Calculated properties

We ran SCAN on the (001) surface of MgC2 [I4/mmm] (11.2 Å film) and found that its ionization energy is 7.08 eV. When a (110) slab of NbN (niobium(III) nitride) [I4_1md] (thickness t = 7.1 Å) is calculated with LAK, the ionization energy is 2.76 eV. When a 2D slab of brucite MgH2O2 (number of layers: 5) is calculated with PBE+D3(BJ), the ionization energy is 4.46 eV. When a (010) slab of MgZnO2 [Pmc2_1] (thickness t = 16.8 Å) is calculated with LDA, the ionization energy is 5.36 eV.